Calculated properties

WMoS2Te2 (Pm), sheet, 3 layers
functional: r²SCAN+rVV10
remark: doubtful
ionization potential: 5.1 eV

(100) PtSbSe surface (Pmn21), 10.2 Å film
functional: DFT-PBEsol
average DOS within approximately ±0.2 eV of the Fermi level: 0.431 states/eV per atom

NiAs-type AlAs (P63/mmc), cadmium-on-aluminum substitution, 1 in 24
functional: AM05
remark: doubtful: it includes the strain energy of another functional's geometry
substitution energy: 1.1 eV

(010) MgCd2SSe2 surface (Cmc21), 7.3 Å film
functional: TASK
computed electronic band gap: 3.3 eV

intermetallic Sr3PtPd8 (C2/m)
functional: DFT-PBEsol
average DOS within approximately ±0.4 eV of the Fermi level: 0.631 states/eV per atom

scandium niobium oxide ScNb2O6 (P21/c)
functional: DFT-PBEsol
average DOS within approximately ±0.4 eV of the Fermi level: 0.383 states/eV per atom

Cs2RuF2I4 (I4/mmm)
functional: DFT-PBEsol
enthalpy of formation: -1.4 eV per atom

intermetallic CoCuAl3 (R3m)
functional: EAM (force field)
cell volume per atom: 15 Å^3/atom

intermetallic Hf2CoAl8 (P4/mmm), neutral vacant aluminum site (site 2 of 3), 33-atom cell
functional: HSE12
average DOS within approximately ±0.4 eV of the Fermi level: 0.263 states/eV per atom

HfSn4S9Se (Cm), sheet, 1 layer
functional: HSE06+D3(BJ)
computed minimum direct band gap: 1.865 eV
directionally averaged hole effective mass (harmonic mean): 0.313 m_e

LaNiCuAl2 (P4/nmm)
functional: DFT-PBEsol
enthalpy of formation: -0.4 eV per atom

titanium platinum silicide TiPtSi (Pnma), manganese-on-platinum substitution, 1 in 8
functional: DFT-r2SCAN
lattice constant a: 6.330 Å
cell parameter along the b axis: 3.789 Å
c-axis length: 7.359 Å
average bond length at the dopant site (12 nearest neighbors): 2.724 Å
atomic volume change ΔΩ/Ω0: -0.481 %

chromium carbide Cr23C6 (Fm-3m), cadmium-on-chromium substitution (4-fold site), 1 in 23
functional: DFT-HSE06
substitution energy: 1.0 eV

CaCu2Zn9 (P6/mmm), Al substituting for Zn (8-fold site), 1 in 27
functional: DFT-PBEsol
substitution energy: -0.2 eV

potassium thallium vanadium selenide K2TlVSe4 (I-42m), (001) surface, 15.3 Å film
functional: BEEF-vdW
electron affinity: 4.6 eV

GdInO3 (P63cm), Zr substituting for In, 1 in 6
functional: OFR2
remark: doubtful
net spin magnetic moment per cell: 41.62 μ_B
maximum local spin moment: 6.644 μ_B

intermetallic MgLa2Y (C2/m), tin-on-magnesium substitution, 1 in 8
functional: r²SCAN+SOC
average DOS within approximately ±0.4 eV of the Fermi level: 1.153 states/eV per atom

calcium magnesium sulfide Ca5MgS6 (C2/m)
functional: r²SCAN+D4
remark: doubtful
electron effective mass: 0.43 m_e

Au3AgSn3 (R-3)
functional: r²SCAN+SOC
remark: doubtful: it includes the strain energy of another functional's geometry
enthalpy of formation: -0.1 eV per atom

yttrium cobalt nickel oxide Y2CoNiO6 (R-3), neutral vacant cobalt site, 40-atom cell
functional: DFT-r2SCAN
computed HOMO-LUMO gap: 0.000 eV

(11-20) intermetallic Co2NiAl3 surface (P3m1), 8.1 Å film
functional: DFT-PBEsol
computed electronic band gap: 0.0 eV

α-FeSi2
functional: r²SCAN-L
average DOS within approximately ±0.4 eV of the Fermi level: 0.415 states/eV per atom

β-Ga2O3 (C2/m)
functional: DFT-r2SCAN
lattice constant a: 12.26 Å
cell parameter along the b axis: 3.039 Å
c-axis length: 5.808 Å
β angle of the conventional unit cell: 103.8 degrees
observed: a = 4.982, c = 13.433 Å (298 K, on the paper's own axes)

Ba3NiRu2Ir3Sb2As4 (P1)
functional: PET-OMat-S (machine-learned potential)
cell volume per atom: 23 Å^3/atom

CsPbInBr4Cl2 (C2)
functional: DFT-PBEsol
electron effective mass: 0.98 m_e

intermetallic IrPd8 (I4/mmm)
functional: BLYP
average DOS within approximately ±0.2 eV of the Fermi level: 2.040 states/eV per atom

SnSb3Te6 (Cm), nanosheet, 1 layer
functional: r²SCAN+SOC
electron work function: 4.8 eV

TaW3Se6Te2 (P3m1), arsenic-on-selenium substitution (site 6 of 6), 1 in 18
functional: MACE-MPA-0 (machine-learned potential)
remark: doubtful: it includes the strain energy of another functional's geometry
substitution energy: 1.2 eV

strontium zirconium oxide Sr2Zr3O8 (C2/m), (110) surface, 16.9 Å film
functional: DFT-PBEsol
electron affinity: 1.9 eV

Sr2Ta2O7 (C2/m)
functional: DFT-PBEsol
enthalpy of formation: -3.0 eV per atom

TeO3 (R-3c), boron-on-tellurium substitution, 1 in 8
functional: DFT-PBEsol
computed HOMO-LUMO gap: 0.159 eV

intermetallic La2InBi5 (Cmmm), germanium-on-indium substitution, 1 in 4
functional: DFT (LDA)
average DOS within approximately ±0.4 eV of the Fermi level: 0.532 states/eV per atom